Computed values

ωB97M-V//ωB97X-D3(BJ) predicts that gaseous AlCl2(hmds) (name: (bis(trimethylsilyl)amido)dichloroaluminium) has a Al 3p share of the extra electron's orbital in the relaxed anion of 36 %, a Al 3s share of the extra electron's orbital in the relaxed anion of 32 %, a Cl 3p share of the extra electron's orbital in the relaxed anion of 15 %, a share of the extra electron's orbital in the relaxed anion that lies outside the free atoms' occupied shells of 7 % and a root-mean-square radius of the extra electron's orbital in the relaxed anion of 2.0 Å.